{"compound": "Mo6MnFeAl4C4", "space_group": "Cm", "method": "r2SCAN meta-GGA", "average distance between Mn and its 3 nearest neighbours [angstrom]": 1.988, "average distance between Fe and its 3 nearest neighbours [angstrom]": 1.945}
{"compound": "Ba4MnCuSi6", "space_group": "Fmm2", "method": "r2SCAN meta-GGA", "remark": "not the ground state", "average distance between Mn and its 3 nearest neighbours [angstrom]": 2.494}